Calculated properties

Neutral H at an interstitial site (H_i) in trigonal AlBN2 (#156) (under -1% of biaxial strain in the (0001) plane, 36-atom cell, from the pure elements) was studied in DFT (PBEsol), where its formation energy equals 1.93 eV. Within LAK, a neutral vacant Ta site (Va_Ta) in C15 Laves phase TaV2 (24-atom cell, V-rich) (remark: doubtful: it includes the strain energy of another functional's geometry) is found to have a formation energy of 5.62 eV. Within DFT (r2SCAN), a neutral vacant C site (Va_C) (next to 2 Al, 2 Hf and 2 Zr) in orthorhombic AlC4HfZr2 (#47) (32-atom cell, from the pure elements) is found to have a formation energy of -1.22 eV. A neutral O vacancy (next to 1 Ga) in BaLaGaO4 (I4mm) (35-atom cell, from the pure elements) was studied in SevenNet-0 (machine-learned potential), where its formation energy equals 4.69 eV. A neutral Cd-on-Hg antisite in CdHgZn2S4 (P3m1) (32-atom cell, from the pure elements) was studied in DFT (PBE), where its formation energy equals -0.77 eV. Within SevenNet-0 (machine-learned potential), a neutral vacant F site (Va_F) in tetragonal Cu2FN (#115) (32-atom cell, from the pure elements) is found to have a formation energy of 3.15 eV. Within PBE+D3, a neutral In-on-Al antisite in ZnInAlO4 (R3m) (49-atom cell, from the pure elements) (remark: doubtful: it includes the strain energy of another functional's geometry) is found to have a formation energy of 3.66 eV. Neutral H at an interstitial site (H_i) in monoclinic ordered Ta0.8Nb0.2C (#12) (30-atom cell, from the pure elements) was studied in AM05 (remark: doubtful: it includes the strain energy of another functional's geometry), where its formation energy equals 1.89 eV. Within MACE-MPA-0 (machine-learned potential), a neutral N interstitial in InGa3Al2N6 (Cm) (24-atom cell, from the pure elements) is found to have a formation energy of 3.27 eV. A neutral O interstitial in InAl3N4 (P3m1) (32-atom cell, from the pure elements) was studied in PBE+D3(BJ) (remark: doubtful: it includes the strain energy of another functional's geometry), where its formation energy equals 0.60 eV. A neutral Hf-on-Zr antisite in HfZrO4 (P-4m2) (24-atom cell, from the pure elements) was studied in PET-OMat-S (machine-learned potential), where its formation energy equals -0.27 eV. A neutral vacant Si site (Va_Si) in cubic ordered Sn0.125Si0.375Ge0.5 (#215) (32-atom cell, from the pure elements) was studied in DFT-LDA, where its formation energy equals 2.07 eV. Within MACE-MPA-0 (machine-learned potential), a neutral vacant Pt site (Va_Pt) in orthorhombic Fe2NiPt (#65) (32-atom cell, from the pure elements) is found to have a formation energy of 2.36 eV. Neutral N at an interstitial site (N_i) in beta-molybdenum diboride (24-atom cell, Mo-rich) was studied in SevenNet-l3i5 (machine-learned potential), where its formation energy equals 1.92 eV. Within DFT (PBE), a neutral B vacancy in Ni23B6 (Fm-3m) (29-atom cell, B-rich) is found to have a formation energy of 1.78 eV. A neutral vacant La site (Va_La) in tetragonal In5IrLa (#123) (28-atom cell, from the pure elements) was studied in DFT (r2SCAN) (remark: doubtful: it includes the strain energy of another functional's geometry), where its formation energy equals 3.27 eV.